Within PBEsol, the band of the wag of CH2 bonded to C and S (mixed with the rock of CH3 bonded to C; one mode per cell) at the reacting site after the step EtSH → SEt* + H* (EtSH dissociates at a bond to H) on bare Mo(110) surface (cell area 1.1 nm²) (remark: not checked against measurements; the product may have lower forms) is found to have an I$_{IR}$ per cell (E ⊥ surface) of 5.8 km/mol.
Within r2SCAN+rVV10 on rescaled r2SCAN geometries, S bound to a monovacancy in Cu (#225) (S coordinated by 12 Cu, vacancy formation energy included, S referenced to gas-phase S$_{2}$) (remark: not checked against measurements) is found to have a solution energy E$_{sol}$ excluding zero-point energy of -0.08 eV and an energy of solution corrected for zero-point vibrations using r2SCAN frequencies of -0.08 eV.
Within optB88-vdW//r2SCAN+rVV10, Mo(CO)6 adsorbed on a full inhibitor layer of methanesulfonic acid (bound by MeSO3H → CH3SO3* + ½ H2; 6.1 per nm²) on bare W(110) (1.48 nm² cell) (remark: not checked against measurements) is found to have an E$_{ads}$ of the molecule (negative = bound) of -0.47 eV.
Within ωB97M-V/SMD//B3LYP-D4, Si-N bond breaking by H2O (H$_{2}$SO$_{4}$-assisted, aqueous, Si3N4 cluster model Si(NH$_{2}$)$_{3}$-N(SiH$_{3}$)$_{2}$) (reactants plus 3 explicit H2O, preformed etchant complex conc. 1 M, associative mechanism) (remark: this method missed its lab check) is found to have a free energy of the Si–N bond-breaking transition state TS4 relative to the isolated reactants at 25 °C of -34.1 kJ mol⁻¹ and a relative free energy of the product complex (PC) at 25 °C, with the sum of the isolated reactants set to zero of -129.8 kJ mol⁻¹.
Within RPBE//r2SCAN+rVV10, the reaction O-H* + ZrCl4 → O-ZrCl3* + HCl (first ligand exchange) on hydroxylated monoclinic HfO2(001), with 7.6 bridging OH per nm² (1.06 nm² supercell) (remark: not checked against measurements) is found to have an adsorption energy E$_{ads}$ of the reactant (negative = exothermic) of -0.56 eV, a ΔE$_{rxn}$ (separated reactants → separated products) of 0.13 eV, an E(separated products) − E(separated reactants) at the best site found of -0.50 eV, an energy of reaction with all products still adsorbed, relative to the isolated reactants of 0.18 eV and an energy change on desorption of the product molecule (adsorbed → gas) of -0.05 eV.
*SiClN(CH$_{3}$)$_{2}$ → *N(CH$_{3}$)$_{2}$ + *SiCl on the Si-terminated (112) facet of tetragonal-phase WSi$_{2}$ was studied in r2SCAN+rVV10//rev-vdW-DF2 (remark: not checked against measurements), where its surface reaction energy ΔE, each adsorbate in its own cell equals 0.01 eV.
TiH(NH)F(a) → TiHF(a) + NH(a), TiN(100), N/Ti termination was studied in optB88-vdW//rev-vdW-DF2 (remark: the same calculation in rev-vdW-DF2 missed its lab check; the saddle has no imaginary mode on a rigid slab), where its activation barrier relative to the adsorbed reactant equals 2.56 eV.
Within HSE06, a near-interface V_N in a pseudomorphic Al$_{0.25}$Ga$_{0.75}$N/GaN(0001) heterostructure (in Al$_{0.25}$Ga$_{0.75}$N, 1.0 Å from interface 1 (GaN (0001), Ga face, against Al$_{0.25}$Ga$_{0.75}$N), 4 Ga neighbours) (remark: one site in one model; this method missed its lab check) is found to have a ΔQ (+3/+1) of 7.5 amu^½ Å.
Within binary-encounter-Bethe (BEB) theory on Hartree-Fock orbitals with an ωB97M-V threshold, gaseous IrCp(CO)(NH3) (name: ammine(carbonyl)(cyclopentadienyl)iridium) (remark: not checked against measurements; Hartree-Fock's electronic state may differ from DFT's) is found to have a total electron-impact ionization cross section at 8 eV of 0.630 Å², a total electron-impact ionization cross section at 10 eV of 1.55 Å², a total electron-impact ionization cross section at 12 eV of 3.09 Å², a total electron-impact ionization cross section at 15 eV of 5.36 Å², a total electron-impact ionization cross section at 20 eV of 9.72 Å² and a total electron-impact ionization cross section at 30 eV of 16.6 Å².
A C atom (in C6H17N2OZr; bonded to 3 H and N; one of 2 alike) of the adsorbed product of the step O-Zr(NEtMe)3* + H2O → O-Zr(NEtMe)2(OH)* + HNEtMe (earlier: Zr(NEtMe)4 binds at O-H and loses NEtMe as HNEtMe) on a-InGaZnO$_{4}$ (6.9 OH/nm²) (0.86 nm⁻² coverage) was studied in r2SCAN+rVV10 (remark: one small patch, and a learned potential made the glass; the surface is metastable, as it has a lower form; the product may have lower forms), where its C-H bond length (min) equals 1.09 Å, its longest C–H bond equals 1.10 Å, its C-N bond distance equals 1.48 Å and its perpendicular height above the outermost heavy atom of the adsorbate-free substrate equals 0.6 Å.
The nearest metal to an H on metal at an O vacancy holding two H (charge 0) in amorphous InGaZnO_x (In/Ga/Zn molar ratio 3/1/2) was studied in LAK ΔSCF on r2SCAN geometries (remark: not checked against measurements; a learned potential made the glass; some sites include a lasting rearrangement of the glass), where its In 3d BE shift vs. the defect-free film's In mean (average of 5 In sites) equals 0.03 eV, its In 3d binding energy minus its mean value in the defect-free film (minimum over 5 In sites) equals -0.20 eV, its In 3d BE shift vs. the defect-free film's In mean (highest of 5 sites occupied by In) equals 0.25 eV and its 1σ width of the In 3d core-level shift (CLS) distribution for the 5 sites where that species is In equals 0.18 eV.
Bis(ethylbenzene)molybdenum adsorbed on a full inhibitor layer of butylphosphonic acid (bound by BuPO3H2 + OH* → PC4H10O3* + H2O; 5.4 per nm²) on a-Al$_{2}$O$_{3}$ (7.2 OH/nm²) (1.11 nm² surface unit cell, gas-phase pressure of 10 Pa) was studied in transition-state theory on optB88-vdW//r2SCAN+rVV10 (remark: not checked against measurements; crowded by its periodic images; one patch of a glass that a learned potential made; the reference layer relaxed to a lower form; the slab has a lower form; with estimated vibrations), where its log₁₀ of the equilibrium fractional surface coverage of the undissociated molecule at 250 °C, reactions excluded equals -4.8.
titanium impurity at the CSL Σ5 (210)[001] symmetric tilt boundary in fcc iridium (on the Ir site under the strongest compression, 1 solute/0.83 nm²) was studied in r2SCAN (remark: this method missed its lab check), where its ΔE$_{seg}$ (bulk Ir substitutional reference, negative = exothermic segregation) equals 0.09 eV.
Al at a Ni site of the [001] Σ5 (310) symmetric tilt grain boundary in C1 (CaF2-type) NiSi$_{2}$ (one impurity atom per 0.92 nm²) was studied in PBEsol (remark: not checked against measurements), where its lowest segregation energy, referenced to a substitutional site in bulk NiSi$_{2}$ (negative values favour segregation) equals -2.05 eV.
An O atom (bonded to 1 In and 2 Zn; 3.74 Å from the defect) at an O vacancy holding one H (charge -1; as H on metal; the missing O was bonded to 1 Ga and 2 Zn; nearest metals Ga at 1.8 Å, Zn at 2.0 Å, Zn at 2.6 Å, Zn at 3.2 Å and Zn at 3.7 Å) in amorphous InGaZnO_x (In/Ga/Zn molar ratio 1/1/2) was studied in HSE06 on r2SCAN geometries (remark: such values missed their lab check; a learned potential made the glass; it may ionize in a larger cell; metals trap two of the electrons, and in HSE06 such forms are almost never as stable as charge +1; includes a lasting rearrangement of the glass), where its nuclear quadrupole coupling constant C_Q of ¹⁷O equals 3.10 MHz.
the gas-phase dissociative ionization e⁻ + Mo(C4H6)(CO) → Mo(CO)⁺ + 1,3-C4H6 + 2 e⁻ (ligand: butadiene) was studied in PBE0-D3(BJ)//ωB97X-D3(BJ) (remark: not checked against measurements), where its thermodynamic threshold (T = 0 K) equals 9.31 eV.